[rev-vdW-DF2] hydroxylated m-HfO2(-111) surface (OH coverage: 2.3 nm⁻² terminal, 2.3 nm⁻² bridging), band of the bend of OH bonded to two Hf (the highest in wavenumber of 5 such; one mode per cell) at the reacting site after the step O-H* + HfBr4 → O-HfBr3* + HBr, 1.3 nm² cell (remark: not checked against measurements; the product may have lower forms): infrared intensity (per cell, field normal to the surface) = 0.5 km/mol
[PBE0-D3(BJ)//ωB97X-D3(BJ)] dissociative ionization of gas-phase BOF by electron impact to give BO⁺ + F + 2e⁻ (remark: not checked against measurements): thermochemical threshold energy at 0 K = 20.03 eV
[transition-state theory on rev-vdW-DF2//r²SCAN+rVV10] Si(100)-(2×1), with one H on each dimer atom, reaction Si-H* + AsH3 → Si-AsH2* + H2, 1.18 nm² cell, gas at 10 Pa (remark: this method missed its lab check on sticking probabilities; with estimated vibrations): log10 of the net rate per site in s⁻¹, ignoring competing reactions (150 °C) = -18.5, log10 of the net rate per site in s⁻¹, ignoring competing reactions (250 °C) = -14.6, log10 of the net rate per site in s⁻¹, ignoring competing reactions (350 °C) = -12.0, log10 of the net rate per site in s⁻¹, ignoring competing reactions (450 °C) = -10.1
[r²SCAN] amorphous InGaZnO_x (In/Ga/Zn molar ratio 3/1/2), O atom (of a hydroxyl; neighbours Zn at 2.01 Å (which has 5 O), Zn at 2.04 Å (4 O), Zn at 2.08 Å (5 O); H at 1.007 Å; 1.01 Å from the defect) at interstitial H (charge +1; as a hydroxyl; nearest metals Zn at 2.3 Å, Zn at 2.3 Å, Zn at 2.5 Å, In at 2.6 Å and In at 2.7 Å) (remark: such values missed their lab check; a learned potential made the glass): quadrupole coupling C_Q of ¹⁷O = -3.61 MHz, field-gradient asymmetry η = 0.85
[B2GP-PLYP-D3(BJ)//ωB97X-D3(BJ)] the gas-phase dissociative ionization e⁻ + SnH(CF3) → Sn(CF3) + H⁺ + 2 e⁻ (remark: not checked against measurements): thermochemical threshold energy at 0 K = 16.08 eV
[B2GP-PLYP-D3(BJ)//ωB97X-D3(BJ)] gas-phase dissociative electron attachment e⁻ + GeMe3(dmae) → GeMe2(dmae)⁻ + CH3, dmae: 2-dimethylaminoethoxo (remark: not checked against measurements): thermochemical threshold energy at 0 K = 1.83 eV
[HSE06-D3(BJ)//r²SCAN+rVV10] OH-terminated amorphous Al2O3 (7.2 OH nm⁻²), reaction [C6H6N]* + MoO2Br2 → Br* + [C6H6N]MoO2Br at a full inhibitor layer of aniline (bound by aniline + OH* → C6H6N* + H2O; 4.5 per nm²), 1.11 nm² cell (remark: not checked against measurements; from a constrained structure, not a true saddle; one patch of a glass that a learned potential made; the slab has a lower form; the top may be a constrained point on the way into the layer): transition-state energy (relative to the separated reactants) = 0.95 eV
[transition-state theory on ωB97M(2)//PBE0-D3(BJ)] gas-phase reaction InH2(iBu) → InH + isobutane (remark: not checked against measurements): log10 of the high-pressure rate constant in s⁻¹ (200 °C) = -11.2, log10 of the high-pressure rate constant in s⁻¹ (300 °C) = -6.9, log10 of the high-pressure rate constant in s⁻¹ (400 °C) = -3.9
[HSE06 ΔSCF on r²SCAN+rVV10 geometries] clean m-ZrO2(-111), Cl atom (in Cl3Hf; bonded to Hf, and to Zr of the surface; Cl-Hf 2.52 Å, Cl-surface Zr 2.73 Å) of the adsorbed product of the step HfCl4 → HfCl3* + Cl*, coverage 0.75 per nm² (remark: not checked against measurements; the product may have lower forms): core-level Cl 2p3/2 binding-energy shift (relative to Cl bonded to Hf in gaseous HfCl4) = -2.34 eV
[PBEsol on r²SCAN+rVV10 geometries] shorted ferroelectric capacitor with P4mm BaTiO3(001) meeting the terminal Ru plane of RuAl(001) at both interfaces, 17 cation planes thick, ending in BaO, CsCl-type RuAl strained to fit the film, abrupt single-domain model (remark: not checked against measurements; the electrode is strained by up to 5.9%; carriers spilled into the film in r2SCAN+rVV10, so barriers and fields reflect a pinned band edge, not the interface): out-of-plane electric field in the film (negative if it opposes the polarization) = -0.6 MV/cm
[GGA-PBEsol] Ruddlesden-Popper Ca3Hf2O7, (001) film at -2% biaxial strain, space group Cmc21, the ideal Ruddlesden-Popper cell's axes a ≤ b, single domain at 0 K and fixed strain (remark: not checked against measurements): lowest principal static permittivity = 22.4, middle principal static permittivity = 23.4, highest principal static permittivity = 25.2
[transition-state theory on RPBE//r²SCAN+rVV10] (110) surface of tungsten carrying 3.5 Cl per nm² on the terrace, etch step *WO2 + *Cl → WO2Cl(g) (the W is an adatom, and takes Cl from the terrace), 1.13 nm² cell (remark: not checked against measurements; a higher saddle may lie on the way; the products lie above the transition state): log10 of the rate constant of crossing the barrier in s⁻¹ (25 °C) = -3.4, log10 of the rate constant of crossing the barrier in s⁻¹ (250 °C) = 3.6, log10 of the rate constant of crossing the barrier in s⁻¹ (600 °C) = 7.4
[GGA-PBEsol] Zn at the Cu(111)/α-quartz SiO2(0001) coincidence interface with O-terminated SiO2, one solute atom per 0.66 nm², matched at 4:1 surface cells, rotated by 0°, SiO2 strained by 2.8% and 2.8% (remark: the same calculation in r2SCAN missed its lab check; an idealized interface, with no sites tried inside the SiO2; the conductor would break within itself first; the bare oxygen-rich face may have a lower form): Rice-Wang change in the work of separation per solute atom (negative if embrittling) (solute on the Cu fracture surface) = -0.20 eV
[GGA-PBEsol] Mo [Im-3m], Ni migration by the vacancy mechanism, path: the lowest for long-range travel, on Mo's site, paired with a vacancy of Mo: migration barrier = 1.14 eV
[LC-ωPBE-D3(BJ)/SMD//B3LYP-D4] wet-etch step in which aqueous HCl breaks the Ge-O bond of GeH(GeH3)2-OH (a cluster representing germanium), 3 further explicit waters, etchant at 1 mol/L, its parts already together, associative path (remark: this method missed its lab check): Gibbs energy barrier at 25 °C (largest rise from the reactants or any minimum reached first) = 18.9 kJ/mol, log10 of the Eyring rate per bond in s⁻¹ (25 °C, 1 mol/L of preassociated etchant) = 9.5
[r²SCAN+rVV10//rev-vdW-DF2] adsorbed SiClF2 on Si-terminated C54-TiSi2(111) (remark: the same calculation in rev-vdW-DF2 missed its lab check): formation energy (against HF(g), SiH4(g), HCl(g) and H2(g)) = -4.14 eV
[DD-RSH-CAM] c-In2O3, selenium incorporated on the oxygen sublattice (remark: an unsure finite-size correction; the carriers may be the host's own; a charge may not be stable; the host's gap may be too wide): transition level above valence band (+6/+4) = 1.51 eV, transition level below conduction band (+6/+4) = 2.17 eV
[HSE06-D3//r²SCAN+rVV10] (benzene)(1,3-cyclohexadiene)ruthenium adsorbed on bare Cu2O(111), coverage 0.81 per nm², intact (remark: not checked against measurements; partly dissociated, with a bond stretched by over 18%): adsorption energy (negative if bound) = -1.63 eV
[optB88-vdW//rev-vdW-DF2] the reaction Al(CH3CH(CH3)O)(CH3)2* → Al(CH3CH(CH3)O)(CH3)* + CH3* on Al-terminated γ-TiAl(110) (remark: this method puts whole depositions too far uphill): reaction energy (each species adsorbed separately) = 0.03 eV
[ωB97M-V/SMD//B3LYP-D4 with no outer waters] [Fe(C2H5N4)(OH)(H2O)4]³⁺ in aqueous solution, octahedral, sextet, ligand bound by 1 ring N, protonated at ring N ×2; ligand, in any protonation state: 3-amino-1,2,4-triazole: Wiberg bond order from Fe to the ligand's ring N = 0.26, Wiberg bond order from Fe to hydroxide = 0.69, lowest Wiberg bond order from Fe to water = 0.15, highest Wiberg bond order from Fe to water = 0.22
[r²SCAN] amorphous InGaZnO_x (In/Ga/Zn molar ratio 1/1/2), Zn atom (bonded to 4 O; 4.00 Å from the defect) at an O vacancy holding two H (charge 0; as two H on metals; the missing O was bonded to 2 In and 2 Zn; nearest metals Zn at 1.8 Å, In at 2.2 Å, In at 2.4 Å, Zn at 3.0 Å and Ga at 3.4 Å) (remark: not checked against measurements; a learned potential made the glass; with the core hole its sign may differ): initial-state Zn 1s binding-energy shift (relative to its element's mean in the defect-free film) = 0.42 eV, initial-state Zn 1s binding-energy shift (relative to the same atom without the defect) = 0.06 eV
[PBEsol ΔSCF on r²SCAN+rVV10 geometries] bare Ir(111), O atom (bonded to Mo, and to Ir of the surface) of intact adsorbed MoOCl4, coverage 0.98 per nm² (remark: its lab check passed, but had no case like this; partly dissociated, with a bond stretched by over 18%; at best metastable, as a reacted form is lower): core-level O 1s binding energy (from the Fermi level, calibrated to one measured line) = 530.37 eV
[HSE06 on r²SCAN geometries] amorphous InGaZnO_x (In/Ga/Zn molar ratio 3/2/1), O atom (bonded to 2 Ga; 3.74 Å from the defect) at an O vacancy holding two H (charge +2; as one H on metal and a hydroxyl; the missing O was bonded to 2 In, 1 Ga and 1 Zn; nearest metals Ga at 1.9 Å, Zn at 2.4 Å, In at 2.7 Å, In at 3.0 Å and In at 3.7 Å) (remark: such values missed their lab check; a learned potential made the glass): quadrupole coupling C_Q of ¹⁷O = 5.50 MHz
[ωB97M-V/SMD//B3LYP-D4 with no outer waters] [Ni(OH)3(H2O)3]⁻(aq), distorted octahedral, triplet: HOMO energy = -8.818 eV, LUMO energy (may be a diffuse state) = 0.741 eV, continuum solvation energy = -334.9 kJ/mol, dipole moment (about the center of mass) = 5.00 D
[rev-vdW-DF2 on r²SCAN+rVV10 geometries] phosphosilicate glass (P/Si molar ratio 0.125, simulated as Si32P4O74), one NO molecule, at one cell's bottleneck, in a ring of 9 Si, 1 P and 10 O atoms, centred 2.04 Å from the nearest atom of the undisturbed glass, closest contact N to O 2.55 Å (remark: not checked against measurements; the glass is a bond-switching model; the search can miss sites where the gas takes an electron or reacts): barrier to permeation (highest point of the easiest path through the glass, relative to the free gas) = 0.72 eV, barrier to diffusion (highest point of the easiest path through the glass, relative to the lowest site) = 0.96 eV
[r²SCAN] antipolar orthorhombic (Pbca) ZrO2 with Gd on 3.12% of the cation sites, Sc on 3.12% of the cation sites and compensating vacancies on 1.56% of the O sites, stress-free, one quasi-random Zr30GdScO63 cell (remark: not checked against measurements): energy relative to the polar Pca21 phase = -5.9 meV per formula unit
[r²SCAN ΔSCF] a-Al2O3 between two Mo(110) contacts (6.2 extra O/nm²), Mo atom (bonded to 1 O at 2.01 Å and 10 Mo at 2.62 to 3.25 Å; in the electrode's outer plane) in a stack (remark: atoms' shifts narrowly missed their lab check; one small model of the interface; the stack has a lower, rebuilt form): core-level Mo 3d5/2 binding energy (from the Fermi level, calibrated to one measured line) = 228.18 eV, core-level Mo 3d binding-energy shift (relative to the mean line inside the electrode) = 0.11 eV
[binary-encounter-Bethe (BEB) theory on Hartree-Fock orbitals with an ωB97M-V threshold] gaseous PbOF2, name: difluorooxolead (remark: not checked against measurements; too low, as an outer core shell is left out): total electron-impact ionization cross section at 100 eV = 6.46 Å², total electron-impact ionization cross section at 200 eV = 5.68 Å², total electron-impact ionization cross section at 500 eV = 3.64 Å², total electron-impact ionization cross section at 1000 eV = 2.28 Å²
[r²SCAN with HSE06 band edges] wurtzite AlN [P63mc], Re on Al's site, in the growth that favours it most, with chemical potentials relative to the elements of 0 eV for Re and -2.23 eV for Al (remark: an unsure finite-size correction; not checked against measurements): formation energy with Fermi level at valence band top (charge +4) = -1.69 eV, formation energy with Fermi level at valence band top (charge +3) = -1.48 eV, formation energy with Fermi level at valence band top (charge -3) = 20.13 eV, formation energy with Fermi level at valence band top (charge -4) = 26.09 eV
[r²SCAN] amorphous InGaO_x (In/Ga = 1/2), 13 O atoms (those within 4 Å of the defect) at an O vacancy (charge 0; the missing O was bonded to 1 In and 3 Ga; nearest metals In at 1.8 Å, Ga at 1.9 Å, Ga at 2.3 Å, Ga at 2.3 Å and Ga at 3.2 Å) (remark: not checked against measurements; a learned potential made the glass): mean initial-state O 1s binding-energy shift (relative to the same atoms without the defect) = 0.05 eV
[r²SCAN-D4/SMD//B3LYP-D4] HF-induced Si–O bond scission in Si(CH3)3–OSiH3 (low-k OSG cluster model) in water, 3 further explicit waters, etchant at 1 mol/L, associative path (remark: this method missed its lab check): Gibbs energy of the reactant complex relative to the separated reactants (25 °C) = 27.2 kJ/mol, Gibbs energy of the intermediate relative to the separated reactants (adduct, 25 °C) = 102.2 kJ/mol, Gibbs energy of the product complex relative to the separated reactants (25 °C) = 18.3 kJ/mol
[r²SCAN+rVV10] Ce-doped monoclinic ZrO2 (P21/c) with 12.5% of the cations substituted and the dopants clustered on neighboring sites, stress-free, Zr28Ce4O64 cell: mean Bader charge of Ce = 2.41 e, mean Bader charge of Zr = 2.68 e, mean Bader charge of O = -1.32 e